Computed values

NbN on nitride planes Al·Al·Al·Al·Ga·Al·Ga·Al·Ga·Al on GaN at −2.4% strain, In in channel plane 3 / PBE (remark: planes in order from the GaN) / ns: 13.2 10¹²/cm² / ⟨ΦB⟩: 1.55 eV / smallest buckling amplitude among the nitride planes: 0.61 Å / two-dimensional electron gas (2DEG) depth: 6.01 Å / subband level spacing ΔE_sub: 1.14 eV
TiN-gated GaN with a 9-monolayer nitride barrier (layer sequence 7×Al, 2×Ga) and In in channel monolayer 3 at strain ε = −1% / PBEsol (remark: planes in order from the GaN) / ns: 14.6 10¹²/cm² / ⟨ΦB⟩: 1.81 eV / smallest buckling amplitude among the nitride planes: 0.58 Å / two-dimensional electron gas (2DEG) depth: 5.71 Å / subband level spacing ΔE_sub: 1.04 eV
NbC on eleven AlN monolayers on GaN at a strain of +0%, with In located in channel plane 2 / PBE (remark: planes in order from the GaN) / ns: 18.1 10¹²/cm² / ⟨ΦB⟩: 1.99 eV / smallest buckling amplitude among the nitride planes: 0.58 Å / two-dimensional electron gas (2DEG) depth: 3.85 Å / subband level spacing ΔE_sub: 0.814 eV